Computed values

bare WC(0001), ending in W, ordered monolayer of the amine C18H39N (R-NH2 → RNH2*, R = octadecyl)
functional: r2SCAN+rVV10 on rev-vdW-DF2 geometries
remark: this kind of calculation missed its lab check
SAM packing density with the lowest energy per adsorbate (3.9 vs 4.55 vs 5.47): 3.90 molecules/nm²

pristine Re(0001), ordered monolayer of the thiol C4H10S (R-SH → RS* + ½ H2, R = butyl)
functional: optB88-vdW on rev-vdW-DF2 geometries
remark: this kind of calculation missed its lab check
SAM packing density with the lowest energy per adsorbate (3.81 vs 4.36 vs 5.08): 4.36 molecules/nm²

Si(111), with one OH on each top Si atom, ordered monolayer of the silanetriol C8H20O3Si (O-H* + R-Si(OH)3 → O-Si(OH)2R* + H2O, R = octyl)
functional: optB88-vdW on rev-vdW-DF2 geometries
remark: this kind of calculation missed its lab check; the silanes aren't cross-linked
coverage Γ with the lowest energy per adsorbed molecule (3.13 or 3.91): 3.13 molecules/nm²

bare rutile SnO2(110), ordered monolayer of C6H6O (R-OH → RO* + H*, R = phenyl, H* on a surface anion)
functional: r2SCAN+rVV10 on rev-vdW-DF2 geometries
remark: this kind of calculation missed its lab check; sensitive to the slab's thickness
SAM packing density with the lowest energy per adsorbate (2.33 vs 3.11 vs 4.66): 2.33 molecules/nm²